First-principles data

Calculations on monoclinic NiRuS4 (P21/c, #14) with r2SCAN yield a calculated density of 5.27 g cm⁻³, a decomposition energy (negative if stable) of 14 meV atom⁻¹ and a cohesion energy of 4.35 eV atom⁻¹.
With r2SCAN, we obtain for rhombohedral Mn4Co8Ga3Si (R-3m, #166) a mean atomic volume of 11.3 A^3/atom.